Relaxed structures from a DFT study of these cases:
- solid Re(Et)O3; molecular crystal
- gaseous Re(Et)O3

They can include metastable forms, forms that only their symmetry keeps from distorting, and reference structures, such as a clean host or a free molecule. Many lattices were held, and may come from another functional.

The crystal (ReC2H5O3), relaxed in rev-vdW-DF2 with the lattice free:
{"group": "P2_1/c", "cell": {"a": 6.416, "b": 5.127, "c": 15.631, "beta": 107.24}, "sites": [["C", "4e", 0.2739, 0.2093, 0.508], ["C", "4e", 0.3671, 0.1907, 0.104], ["H", "4e", 0.1066, 0.2207, 0.9763], ["H", "4e", 0.2735, 0.5052, 0.0049], ["H", "4e", 0.3696, 0.5246, 0.6084], ["H", "4e", 0.3739, 0.2193, 0.9664], ["H", "4e", 0.4655, 0.7375, 0.8635], ["O", "4e", 0.0748, 0.6874, 0.3632], ["O", "4e", 0.1917, 0.6482, 0.1817], ["O", "4e", 0.3103, 0.1859, 0.2912], ["Re", "4e", 0.1841, 0.189, 0.6857]]}

A free molecule (2 C, 5 H, 3 O and 1 Re atoms), relaxed in rev-vdW-DF2:
11
pbc="F F F"
H 1.814 0.623 0.141
H 1.523 1.028 -1.566
H 0.565 1.815 -0.29
H -0.788 -0.019 -1.448
H 0.462 -1.213 -1.016
O -2.096 -1.931 0.73
O -1.774 0.833 1.49
O 0.249 -1.099 2.189
C 1.033 0.868 -0.592
C 0.002 -0.256 -0.713
Re -0.991 -0.649 1.075
